Compound, Space group, System, Theory, Volume [Å³/atom]
C1 Ge6 Pb1 Si6, Cm, biaxially strained by -1% in the (001) plane, PBEsol, 20.0
Mo6 Nb1 Ta5, Immm, -, PBEsol, 16.3